3C-SiC in F-43m, Be on Si's site, 3C polytype, charge 0, spin 1, about C2v symmetry, nucleus: C with 4 Si at 1.89 to 1.90 Å, 3.0 Å from the atom with the most spin, mean of 2 alike by HSE06 => A(¹³C) principal value (smallest in magnitude) 2.71 MHz, ¹³C hyperfine tensor eigenvalue with the second-largest absolute value 2.86 MHz, principal ¹³C hyperfine coupling constant of largest magnitude 11.0 MHz, core spin-polarisation contribution to the ¹³C Fermi contact term -2.98 MHz